Computed values

| formula | space group | case | theory | remark | result |
|---|---|---|---|---|---|
| rhombohedral AgZn2MgCu14Ca6 | R3m | - | r2SCAN+rVV10 | doubtful: it includes the strain energy of another functional's geometry | energy relative to the composition-weighted average of Ca3Cu7MgZn and Ca3Cu7ZnAg in their R-3m forms -1.760 meV atom⁻¹ |
| hexagonal AlTaZrC | P63mc | - | r²SCAN | - | D(E) averaged from about 0.4 eV below to about 0.4 eV above EF 0.312 states/eV per atom |
| HfZr2Co3 | P-3m1 | - | GGA-PBEsol | doubtful: the cells may be in different spin or electronic states, so their differences needn't come from the stated change | total magnetic moment per atom 0.01 μB per atom |
| trigonal CuLi2As | P-3m1 | - | GGA-PBEsol | - | unit-cell parameter a 4.123 Å; unit-cell edge length c 7.891 Å |
| orthorhombic WUB4 | Cmmm | neutral B monovacancy (site 1 of 3), 24-atom supercell | HSE | doubtful | total spin moment per cell 6.474 Bohr magnetons |
| CdAlSbSe | R3m | (11-20) surface, 15.2 Å film | mBEEF | - | calculated band gap 1.50 eV |
| tetragonal Al4ZnPd3Sr2 | P-4m2 | - | r²SCAN | - | volume 20.2 Å^3/atom |
| monoclinic SnPb4S2Se3 | Cm | - | r2SCAN+rVV10+SOC | doubtful: the gap is so narrow that the bands may be crossed or inverted | calculated band gap 0.02 eV |
| CaZnTeO5 | C2/c | - | GGA-PBEsol | - | E_form -1.77 eV atom⁻¹ |
| monoclinic PtS2O8 | C2/m | vanadium at the Pt position, sublattice concentration 1/4 | rVV10 | - | total spin moment per cell 1 Bohr magnetons; maximum site-projected spin moment 0.879 Bohr magnetons |
| orthorhombic Ru2CaCP | Cmcm | (100) face, 7.5-Å-thick slab | GGA-PBEsol | - | surface energy γ 1.87 J/m² |
| monoclinic In5As3Sb2 | C2/m | (001) face, 13.1-Å-thick slab | GGA-PBEsol | - | mean nearest-neighbour distance 2.786 Å; extent of the slab's atomic coordinates along the surface normal 12.60 Å; minimum interatomic distance 2.720 Å |